Task: estimate the ωB97X-D3(BJ) result for gaseous OsH2⁺ (quartet, cation of: osmium dihydride).
Answer: zero-point vibrational energy 0.321 eV

Task: estimate the ωB97X-D3(BJ) result for gaseous Ti(NH2)2(NMe2)2⁻ (doublet, anion of: diamidobis(dimethylamido)titanium).
Answer: zero-point vibrational energy 5.698 eV

Q: What does ωB97X-D3(BJ) give for gaseous SH(OMe) (name: hydrido(methoxo)sulfur)?
A: The zero-point vibrational energy is 1.400 eV, the lowest harmonic vibrational wavenumber is 191 cm^-1 and the highest normal-mode frequency (harmonic) is 3154 cm^-1.

Q: What does ωB97X-D3(BJ) give for gaseous BaF2⁺ (doublet, cation of: barium difluoride)?
A: The zero-point vibrational energy is 0.064 eV.

Q: What does ωB97X-D3(BJ) give for gaseous Si(nPr)Cl3⁻ (doublet, anion of: trichloro(propyl)silane)?
A: The zero-point vibrational energy is 2.686 eV.

Task: estimate the ωB97X-D3(BJ) result for gaseous SeH(SH)⁺ (doublet, cation of: hydrido(sulfanyl)selenium).
Answer: zero-point vibrational energy 0.487 eV

Q: What does ωB97X-D3(BJ) give for gaseous Cp (name: cyclopentadienyl radical)?
A: The zero-point vibrational energy is 2.138 eV.

Q: What does ωB97X-D3(BJ) give for gaseous AlHMeCl (name: chlorohydrido(methyl)aluminium)?
A: The zero-point vibrational energy is 1.196 eV, the lowest harmonic vibrational wavenumber is 37 cm^-1 and the highest normal-mode frequency (harmonic) is 3145 cm^-1.